a shorted capacitor of tetragonal (P4mm) BaTiO3 (001) between Fe(001) electrodes, 16 cation planes thick, ending in TiO2 below and BaO above, bcc Fe strained to fit the film, abrupt single-domain model, polarized away from the top interface, at the interface that the polarization points toward
functional: r2SCAN+rVV10
remark: not checked against measurements
2D density of O(film)···Fe(electrode) close contacts: 12.7 per nm²
d$_{min}$(O_film–Fe_electrode): 1.93 Å
mean contact distance between the film's oxygen and the electrode's iron atoms: 1.93 Å
2D density of Ti(film)···Fe(electrode) close contacts: 31.8 per nm²
d$_{min}$(Ti_film–Fe_electrode): 2.73 Å
mean contact distance between the film's titanium and the electrode's iron atoms: 2.84 Å